orthorhombic KTiOTe in Pmm2, +2% biaxial strain in the (010) plane
functional: DFT (PBE)
density of states N(E) averaged over approximately E_F ± 0.2 eV: 0.530 states/eV per atom
average Fermi velocity: 1.729 10⁵ m/s
near-E_F spin polarization: 82.56 %
max. atomic spin moment m_s: 0.886 μB
energy relative to the unstrained structure: 4.352 meV atom⁻¹
avg. in-plane stress (+ = tension): 1.275 GPa

Mn2P in P-62m
functional: SevenNet-0 (machine-learned potential)
formation energy per atom: -0.5 eV/atom

cubic Ge3N4 in I-43d
functional: DFT (PBE)
ΔE relative to P63/m: 56.65 meV atom⁻¹

CaSrTi2O6 in P4/mmm, at 3 GPa
functional: DFT (PBE)
average volume per atom: 12 Å3/atom